Computed values

- bare NiAl(110), ordered monolayer of the phosphonic acid C10H6F17O3P (R-PO(OH)2 → RPO3H* + ½ H2, R = 1H,1H,2H,2H-perfluorodecyl): r²SCAN+rVV10 on rev-vdW-DF2 geometries (remark: this kind of calculation missed its lab check) most stable coverage by energy per molecule (among 2.47, 2.89 and 3.46) 2.89 molecules/nm²
- bare RuAl(110), ordered monolayer of the phosphonic acid C6H7O3P (R-PO(OH)2 → RPO3H* + ½ H2, R = phenyl): BEEF-vdW on rev-vdW-DF2 geometries (remark: this kind of calculation missed its lab check; r2SCAN+rVV10's magnetism here may be an artefact; at one density or more, a ring has leant over, and binds through its carbons) grafting density that minimizes the energy per molecule (candidates 3.19 and 3.99) 3.99 molecules/nm²
- uncoated rutile-phase SnO2(110), ordered monolayer of the phosphonic acid C12H27O3P (R-PO(OH)2 → RPO3H* + H*, R = dodecyl, H* on a surface anion): optB88-vdW on rev-vdW-DF2 geometries (remark: this kind of calculation missed its lab check; sensitive to the slab's thickness; at one density or more, not every molecule is bonded to the surface; at one density or more, a proton has passed between the heads, so the equation gives their average form; at one density or more, protons moved, so the layer isn't quite the equation's product) most stable coverage by energy per molecule (among 2.33, 3.11 and 4.66) 2.33 molecules/nm²
- bare TiC(100) surface, ordered monolayer of the carboxylic acid C9H18O2 (R-COOH → RCOO* + ½ H2, R = octyl): r²SCAN+rVV10 on rev-vdW-DF2 geometries (remark: this kind of calculation missed its lab check) most stable coverage by energy per molecule (among 3.57, 4.29 and 5.36) 3.57 molecules/nm²